Simulation summary

## gaseous RuH(PF3)3, name: hydridotris(trifluorophosphine)ruthenium
G0W0@ωB97X-D3(BJ)//ωB97X-D3(BJ) results
remark: not checked against measurements
binding energy of occupied level 1, counted from the highest, with levels of like energy grouped: 8.1 eV
binding energy of occupied level 2, counted from the highest, with levels of like energy grouped: 9.8 eV
binding energy of occupied level 3, counted from the highest, with levels of like energy grouped: 10.0 eV
binding energy of occupied level 4, counted from the highest, with levels of like energy grouped: 10.1 eV
binding energy of occupied level 5, counted from the highest, with levels of like energy grouped: 10.5 eV
binding energy of occupied level 6, counted from the highest, with levels of like energy grouped: 11.1 eV